La2Si3O9 (space group P63/m), holes by r2SCAN with spin–orbit coupling => Seebeck coefficient at 300 K (doping 1e+18 per cm³) 702 μV/K, Seebeck coefficient at 300 K (doping 1e+19 per cm³) 504 μV/K, Seebeck coefficient at 300 K (doping 1e+20 per cm³) 308 μV/K, Seebeck coefficient at 300 K (doping 1e+21 per cm³) 122 μV/K
lithium niobate-type ZnGeO$_{3}$, hole-type charge carriers by HSE06 with spin–orbit coupling => Seebeck coefficient at 300 K (doping 1e+18 per cm³) 738 μV/K, Seebeck coefficient at 300 K (doping 1e+19 per cm³) 540 μV/K, Seebeck coefficient at 300 K (doping 1e+20 per cm³) 342 μV/K, Seebeck coefficient at 300 K (doping 1e+21 per cm³) 146 μV/K